Calculated properties

We ran GGA-PBEsol on the ZrN(100)-supported Nb_6 cluster (bare support) (without surface reaction) (remark: the same calculation in r2SCAN+rVV10 missed its lab check) and found that its flat-lying to heaped or upright conversion energy is 1.13 eV. When the N(O)–Si(Zr) center in baddeleyite (zirconia) (charge 0, spin 1/2, on the O site with 4 Zr at a mean 2.21 Å, about C1 symmetry, nucleus: O with 1 Si at 1.65 Å and 2 Zr at 2.09 to 2.19 Å, 2.66 Å from the atom with the most spin) is calculated with r²SCAN on HSE06 geometries (remark: this charge is never the stable one), the eQV_zz/h at the ¹⁷O nucleus is -2.28 MHz and the ∫(ρ↑ − ρ↓) dV over the atom's Voronoi cell is 0.022 electrons. When Si on C's site next to interstitial H in C in Fd-3m (net spin 0 μB at charge +1 and 1 μB at charge 0, in a metastable form at charge +1) is calculated with r²SCAN (remark: the pair isn't bound at some charges; such energies were too low in their lab check), the vertical emission energy for radiative electron capture at charge state +1 is 1.01 eV, the vertical defect-to-conduction-band transition energy, initial charge 0 is 3.57 eV, the vertical luminescence energy for valence-band hole capture, initial defect charge 0 is 0.79 eV and the vertical hole photoionization energy of the defect in charge state +1 is 3.35 eV. When a freestanding HfO2 membrane with (-111) faces and 6 cation layers, derived from the monoclinic P21/c polymorph (with 2 H2O taken up on each face, doped with 1 La for Hf and 1 interstitial H per 44 Å² cell, dopants in the outermost cation layer) is calculated with one-shot HSE06 on r²SCAN+rVV10 orbitals and geometries (remark: not checked against measurements), the solution energy relative to hexagonal La2O3, H2O and monoclinic HfO2 is -0.592 eV per La. We ran optB86b-vdW on a two-layer MoSSe stack with atomic planes Se, Mo, S, S, Mo, Se from bottom to top, under interlayer sliding from AbA BcB into AbA CaC stacking (+4% equibiaxial strain, bottom-up stacking notation, uppercase anions) (remark: the same calculation in r2SCAN+rVV10 missed its lab check; sensitive to the choice of valence shells) and found that its shear domain wall thickness in the FK model is 3.28 nm. When a Zn atom (bonded to 4 O; 3.67 Å from the defect) at interstitial H (charge -1; as a hydroxyl; nearest metals Ga at 2.5 Å, Zn at 2.6 Å, Zn at 2.7 Å, Ga at 2.7 Å and Ga at 3.6 Å) in amorphous gallium zinc oxide with an atomic Ga:Zn ratio of 1:1 is calculated with r²SCAN (remark: not checked against measurements; a learned potential made the glass; metals trap two of the electrons; includes a lasting rearrangement of the glass; without the cell's charged background, about 0.2 eV higher per unit of positive charge; with the core hole its sign may differ), the initial-state Zn 1s binding energy relative to the average for zinc in the defect-free film is -0.06 eV and the initial-state ΔBE(Zn 1s) vs. the same atom without the defect is 0.16 eV. When the first transition state in the aqueous cleavage of the In-O bond of In(OH)2(H2O)-OGa(OH)2(H2O) (a cluster model of an oxide of In, Ga, Zn or Sn, such as IGZO or ITO) by HCl (3 further explicit waters, etchant at 1 mol/L, its parts already together, a path on which the metal first binds the new group; at this point: In-Cl forms) is calculated with B3LYP-D4/C-PCM, the angle θ between the incipient bond and the bond to the leaving group (LG) is 80 degrees. We ran GGA-PBEsol on an isolated Sb adatom at the A-type step (square microfacet) of Au(111) (remark: not checked against measurements) and found that its adsorption energy of the adatom attached to the step from the lower terrace, free-atom reference (negative = bound) is -4.236 eV. We ran r²SCAN on HSE06 geometries on F on O's site next to Hf on Y's site in cubic Y2O3 in Ia-3 (charge -1, spin 1/2, on the Y site with 6 O at a mean 2.28 Å, about C1 symmetry, nucleus: Y with 5 O at 2.22 to 2.36 Å and 1 F at 2.32 Å, with the most spin) (remark: hardly checked against measurements for such a metal; the orbital term is left out, and may be large; the isotropic part lacks core polarization) and found that its ⁸⁹Y Fermi contact coupling a_iso is -50.3 MHz and its ⁸⁹Y dipolar hyperfine coupling constant T (A∥ = A_iso + 2T) is -2.97 MHz. We ran HSE06 (partly with r²SCAN force constants) + T-matrix on the point defect Ca(C) in 4H-silicon carbide (4H phase, off-center Ca_C(h) in the +2 charge state) (remark: not checked against measurements; the defect's scattering is probably a little low; a charged defect's resonance can depend on the cell's size; rough, as its electronic state depends on the k-points) and found that its minimum resonant phonon-scattering frequency, sharp or broad, from the phase shifts δ(ω) is 3.9 THz. When gaseous Cu(nacnac)(CNMe) (name: (N,N'-dimethyl-2,4-pentanediiminato)(methyl isocyanide)copper) is calculated with binary-encounter-Bethe (BEB) theory on Hartree-Fock orbitals with an ωB97M-V threshold (remark: not checked against measurements), the total EI cross section (50 eV) is 27.3 Å², the total EI cross section (70 eV) is 29.7 Å², the total EI cross section (100 eV) is 29.7 Å², the total EI cross section (200 eV) is 24.8 Å², the total EI cross section (500 eV) is 15.4 Å² and the total EI cross section (1000 eV) is 9.55 Å². When Si on Hf's site next to interstitial Li in monoclinic HfO2 in P21/c (charge 0, spin 1/2, about C1 symmetry) is calculated with HSE (remark: this charge is never the stable one), the spin population summed over all Hf atoms is 0.03 electrons, the spin population summed over all Li atoms is 0.12 electrons, the spin population summed over all O atoms is 0.32 electrons and the spin population summed over all Si atoms is 0.53 electrons. We ran LC-ωPBE-D3(BJ)/SMD//B3LYP-D4 on the H2O2-induced oxidation in water of the Ga–As linkage in a Ga(OH)2(H2O)–AsH2 cluster representing GaAs (reactants plus 6 explicit H2O, etchant conc. 1 M, multistep oxidative route) (remark: this method missed its lab check; the metal has fewer neighbors than in many solids, so may react far more easily than its film; the metal may hold too few waters; ωB97M-V's barriers on metals are below measured ones) and found that its Gibbs energy of activation at 25 °C taken as the largest increase from the reactants or any preceding minimum is 141.4 kJ mol⁻¹ and its log10(k_Eyring/s⁻¹) per bond at 25 °C with 1 mol/L etchant is -12.0. When GaMe3 adsorbed on Ge(111), with one H on each top Ge atom (coverage 0.80 per nm², intact) is calculated with r²SCAN+rVV10, the adsorption-induced deformation energy of the surface is 0.01 eV, the adsorbate strain energy (distortion/interaction analysis) is 0.03 eV, the ΔE_int of the deformed adsorbate and slab is -0.45 eV and the adsorption energy contribution from nonlocal vdW correlation is -0.25 eV. We ran GGA-PBEsol on the band of the Ge-Si stretch of SiH3 bonded to Ge (one mode per cell) at the reacting site after the step Si2H6(g) → SiH3* + SiH3* (at two bonded surface atoms (bare Si and bare Ge)) on Si(110) surface with all other sites capped by H (slab model with a cell area of 1.3 nm²) (remark: the product may have lower forms; less sure, as it couples to atoms that were held) and found that its harm. freq. is 331 cm⁻¹. When a C atom (bonded to 3 H and C) of intact adsorbed Pt(MeCp)Me3 on clean Mo(110) (adsorbed at a surface density of 0.89 × 10¹⁴ per cm²) is calculated with r²SCAN ΔSCF on r²SCAN+rVV10 geometries (remark: its lab check passed, but had no case like this; partly dissociated, with a bond stretched by over 18%), the BE(C 1s) relative to the Fermi edge with single-line experimental calibration is 285.05 eV. When the gas-phase ligand exchange Ru(acac)2(CO)2 + SiH(CH3)3 → RuH(acac)(CO)2 + Si(CH3)3(OC(CH3)(CHC(CH3)(O))) (acac: acetylacetonate) is calculated with transition-state theory with Eckart tunneling on ωB97M-V//ωB97X-D3(BJ) (remark: not checked against measurements; part of the path wasn't followed, so the barrier may be higher), the base-10 logarithm of the limiting high-pressure rate constant k∞ in cm³ molecule⁻¹ s⁻¹ at 100 °C is -26.2, the base-10 logarithm of the limiting high-pressure rate constant k∞ in cm³ molecule⁻¹ s⁻¹ at 200 °C is -24.0, the base-10 logarithm of the limiting high-pressure rate constant k∞ in cm³ molecule⁻¹ s⁻¹ at 300 °C is -22.5 and the base-10 logarithm of the limiting high-pressure rate constant k∞ in cm³ molecule⁻¹ s⁻¹ at 400 °C is -21.4. When an added Hf atom in a-Ti47N33O20 (starting positions at the largest voids, after relaxation, mean over sites) is calculated with r²SCAN (remark: this method missed its lab check; a learned potential made the glass; single hops understate the barrier to diffusion), the lowest single-hop migration barrier is 1.69 eV and the E_sol at the saddle point of the easiest hop, referenced to bulk Hf is 1.08 eV. When the open step along [11-2] on the (111) surface of CoSi2 (fluorite structure, unreconstructed, terrace ending in a whole Si-Co-Si layer, one layer high, from the vicinal (597) surface with terraces 13.2 Å wide, lowest-energy edge termination in PBEsol at midway chemical potentials, whose least coordinated atom is Si with 5 neighbours, with 1 more Si atom per period than the crystal and its terraces would have, mean over the Si atoms with 8 neighbours within 2.76 Å) is calculated with GGA-PBEsol, the displacement Δz from the ideal bulk site along the outward normal of the vicinal surface is 0.02 Å and the average relative bond-length change Δd/d_bulk is -0.2 %. We ran GGA-PBEsol on a single Ta adatom on Ir(111) under 1.5% of biaxial tension (remark: the same calculation in r2SCAN+rVV10 missed its lab check on metal adatoms) and found that its ΔE_ads from the free atom (negative = exothermic) is -9.025 eV. When Si–C bond breaking by HF molecules in aqueous solution for SiF3–CH2Cl, a cluster model of an unexposed or plasma-treated low-k dielectric film (3 extra explicit H2O, [etchant] = 1 M, associative pathway) is calculated with PBE0-D3(BJ)/SMD//B3LYP-D4 (remark: this method missed its lab check), the Gibbs energy of activation at 25 °C taken as the largest increase from the reactants or any preceding minimum is 133.0 kJ mol⁻¹ and the log10(k_Eyring/s⁻¹) per bond at 25 °C with 1 mol/L etchant is -10.5. When single Pb atom on free-standing graphene with a six-atom vacancy (one ring removed) whose 6 edge atoms are each terminated by one F is calculated with HSE06+rVV10 on r²SCAN+rVV10 geometries (remark: the same calculation in r2SCAN+rVV10 missed its lab check; a lower state that displaces an atom of the sheet isn't counted), the adsorption energy at the most stable site, relative to the isolated atom (positive = bound) is 0.54 eV and the energy relative to an adatom on the pristine sheet at its deepest site is -0.08 eV. When an In atom (bonded to 5 O and 1 H; to 6 O without the defect; 2.25 Å from the defect) at an O vacancy with one H 3.4 Å away (charge -1; as H on metal; the missing O was bonded to 3 In and 1 Zn; the metals nearest to the vacant site are Zn at 1.6 Å, In at 1.9 Å, In at 1.9 Å, In at 2.8 Å and In at 3.4 Å) in amorphous indium zinc oxide with an atomic In:Zn ratio of 1:1 is calculated with LAK on r²SCAN geometries (remark: such values missed their lab check, which had only other elements; a learned potential made the glass; it may ionize in a larger cell; metals trap two of the electrons, and in HSE06 such forms are almost never as stable as charge +1), the ¹¹⁵In NMR quadrupolar coupling parameter C_Q is -170 MHz. We ran r²SCAN+rVV10//rev-vdW-DF2 on the elementary step CH2CHCHCH* + * → CHCHCHCH* + H* on Ni2Al3(10-11) with Al termination (remark: not checked against measurements) and found that its reaction energy relative to isolated adsorbed species, without coadsorbate interactions is 0.34 eV.